Calculated properties

When the reaction Si-O + H2 → Si-H + H-O of one molecule with one Si-O bond in amorphous MgSiO3 (at one 1.56 Å bond picked for a low transition state, with the attacked Si bonded to 4 O, and the leaving O to 1 Si and 1 Mg at an angle of 144° to the bond) is calculated with r2SCAN+rVV10 (remark: this method missed its lab check on reaction energies; a learned potential made the glass; the search is unsure in glasses with a metal; the attacked bond doesn't fully break), the free energy of reaction (each gas at 1 bar, 25 °C) is 1.81 eV, the free energy of reaction (each gas at 1 bar, 400 °C) is 2.29 eV and the free energy of reaction (each gas at 1 bar, 900 °C) is 2.93 eV. When the band of the O-H stretch of weakly hydrogen-bonded OH bonded to Ga and In (one mode per cell) at the reacting site after the step O-Si(SiCl3)Cl2* + H2O → O-Si(SiCl3)Cl(OH)* + HCl (earlier: Si2Cl6 binds at O-H and loses Cl as HCl; SiCl3 = trichlorosilyl) on a-InGaZnO₄ terminated by OH at an areal density of 6.9 nm⁻² (cell area 1.2 nm²) is calculated with GGA-PBEsol (remark: not checked against measurements; one small patch, and a learned potential made the glass; another conformer than in r2SCAN+rVV10; the product may have lower forms; rough, from few k-points), the infrared intensity (per cell, summed over both in-plane directions) is 570 km/mol. We ran CCSD(T)//ωB97X-D3(BJ) on the gas-phase proton-transfer reaction SiH₃N(CH₃)₂ + PH₃ → PH₂SiH₃ + HN(CH₃)₂ (remark: the same calculation in ωB97M-V missed its lab check on activation energies) and found that its activation enthalpy at 298 K (from separated reactants, singlet path) is 130.9 kJ/mol. We ran ωB97X-D3(BJ) on gaseous LaCl2(NEt2) (name: dichloro(diethylamido)lanthanum) and found that its Hirshfeld charge on the La atom is 0.88 e, its Hirshfeld charge on each Cl atom is -0.36 e and its Hirshfeld charge on the diethylamido ligand is -0.15 e. When ferroelectric orthorhombic (Pca2_1) Hf₀.₅Zr₀.₅O₂(111) sandwiched between short-circuited Rh(111) electrodes (6 cation planes thick, ordered alloy, fcc Rh strained to fit the film, abrupt single-domain model, polarization counted from cubic fluorite, with 1/2 O removed and 1/2 F added for each outermost cation at its top interface, polarized away from the top interface, at the interface that the polarization points away from) is calculated with r2SCAN+rVV10 (remark: not checked against measurements), the distance from the film's outermost cations to the electrode's first plane is 2.90 Å, the buckling of the electrode's first plane is 0.21 Å, the Bader charge of the nearer half of the electrode is -0.72 e/nm², the mean Bader charge of the film's outermost F is -0.79 e, the mean Bader charge of the film's outermost O is -1.25 e and the greatest height of the film's F beyond its outermost cations is 0.95 Å. When a (110) slab of SrTiO₃ (strontium titanate) (#221) (cubic perovskite structure, 16.6 Å slab, relaxed in the 1×1 cell, a cut that shares one atomic plane's atoms between the two sides, with O outermost on both sides, for the O atom 2.27 Å below the outermost atom) is calculated with r²SCAN (remark: in r2SCAN the structure is unstable, or nearly so, even before it's strained; may depend on the slab's thickness), the outward displacement from the bulk site is 0.16 Å, the lateral displacement from the bulk site is 0.25 Å, the Bader charge is -1.32 e and the shortest O-Ti distance is 1.87 Å. When a bilayer of BiTeI (I-Bi-Te from the bottom) on BiTeI (Te-Bi-I from the bottom) in AbC BcA stacking (atomic planes listed from the bottom, A/B/C for anions and a/b/c for cations) is calculated with rev-vdW-DF2 (remark: not checked against measurements; sensitive to the choice of valence shells), the energy relative to AbC AbC stacking is 3.79 meV per unit cell and the interlayer spacing between the facing atomic planes is 3.307 Å. When a free-standing (100) slab of polar orthorhombic (Pca21) ZrO₂ with 4 cation layers (polar axis: c, adsorbed H₂O: 2 per face, cell area: 26 Å²) is calculated with one-shot HSE06 on r2SCAN+rVV10 orbitals and geometries (remark: the same calculation in r2SCAN+rVV10 missed its lab check; the bare film is only metastable), the energy change from the bare film (per H2O taken up, negative if favorable) is -1.416 eV. We ran r2SCAN with HSE06 band edges on Ir on Ga's site in CuAu-ordered GaAlAs2 (P-4m2) (an ordered alloy) and found that its lowest stable charge is -1 e. We ran optB88-vdW on rev-vdW-DF2 geometries on an ordered monolayer of the carboxylic acid C12H25NO2 (R-COOH → RCOO* + ½ H2, R = 11-aminoundecyl) on clean W(110) (4.04 molecules/nm², 2 per cell) (remark: this kind of calculation missed its lab check; such changes were mostly too negative; noisy by about 0.05 eV; a carboxylate has bent over, and binds through its carbon too) and found that its change in work function on coating is -2.16 eV. We ran transition-state theory on r2SCAN+rVV10 on the reaction N-H* + AlBr3 → N-AlBr2* + HBr (first ligand exchange) on β-Si3N4(0001) with 6.0 NH2 and 6.0 NH per nm² (1.50 nm² cell) (remark: this method missed its lab check on barriers; a higher saddle may lie on the way; the products lie above the transition state; the saddle may be that of another motion) and found that its log10 of the rate constant of crossing the barrier in s⁻¹ (from the adsorbed state, 100 °C) is -4.7, its log10 of the rate constant of crossing the barrier in s⁻¹ (from the adsorbed state, 200 °C) is -0.8, its log10 of the rate constant of crossing the barrier in s⁻¹ (from the adsorbed state, 300 °C) is 1.7 and its log10 of the rate constant of crossing the barrier in s⁻¹ (from the adsorbed state, 400 °C) is 3.5. We ran DD-PBE0 on HSE06 geometries on a S-on-O substitution paired with an interstitial H atom in low quartz (silica) (charge 0, spin 1/2, about C1 symmetry, nucleus: S with 2 Si at 2.08 to 2.09 Å and 1 H at 2.21 Å, part of the defect, 2.21 Å from the atom with the most spin) (remark: this charge is never the stable one) and found that its net spin on the atom (in its Voronoi cell) is 0.146 electrons.